With DFT (PBEsol), we obtain for MgHgSeTe in R3m a lowest optical-branch frequency at the BZ center (negative for an imaginary mode) of 25.03 cm-1.
Calculations on Co<sub>7</sub>Fe in Fmmm with MEAM (force field) yield a Debye temperature derived from elastic moduli of 454.3 K.
Calculations on Nb<sub>2</sub>SnCa<sub>3</sub>O<sub>9</sub> in P-3m1 with HSE06 hybrid DFT yield a calculated band gap of 0.00 eV.
Calculations on WTaSSe<sub>3</sub> in P-3m1 (at 2 GPa) with rVV10 yield a calculated band gap of 0.00 eV.